DFT results

beta-tridymite SiO2 (P63/mmc) | DFT (r2SCAN) | length of lattice vector a: 5.236 angstrom | length of lattice vector c: 8.542 angstrom | crystallographic density D_x: 1.968 g cm⁻³ | mean nearest-neighbour distance: 1.603 angstrom [expt.: a = 5.01, c = 8.18 Å (α-tridymite, hexagonal cell), density = 2.2 g/cm³ (high tridymite, given as specific gravity)]
GaAlP2 (P-4m2, no. 115), +1% (001) biaxial strain | DFT-PBE | strain perpendicular to the (001) plane: -0.909 %